DFT results

* copper aluminum oxide CuAlO2 in P41212, No. 92: r2SCAN G 28 GPa, elastic modulus 76 GPa
* intermetallic NaLi5Ni6Sn6 in P21/m, No. 11, (102) face, spin-unpolarized: r2SCAN specific surface energy 0.70 J m⁻²
* lead silicide PbSi31 in I-43m, No. 217: r2SCAN G 65 GPa, elastic modulus 159 GPa
* intermetallic Sr2Pt in Fm-3m, No. 225: r2SCAN+rVV10 bulk modulus B0 39 GPa
* CaLu3BiSi3O13 in P-3, No. 147: r2SCAN V/N 12.1 Å^3/atom
* Li2Ni31O32 in R-3m: r2SCAN bulk modulus B0 209 GPa
* yttrium copper silicide Y2CuSi in Amm2, No. 38: r2SCAN+rVV10 V/N 22.0 Å^3/atom
* molybdenum rhenium silicide MoReSi4 in Cmmm, No. 65: a learned potential, on a structure that the potential relaxed and DFT didn't V_MLIP (MLIP-relaxed geometry, not DFT-relaxed) 13.14 Å^3/atom, MLFF formation energy E_form of the MLFF-optimised structure without DFT re-optimisation -0.328 eV/atom, machine-learned force field energy above the hull of competing phases (MLFF-optimised geometry, not optimised by DFT) 79 meV per atom